Formula	Case	Method	Energy relative to the P4mm structure [meV/atom]
cubic PTO	Pmmm initial structure	DFT-PBE	43.82
tausonite (STO)	initial space group: Pm-3m	DFT (LDA)	0.00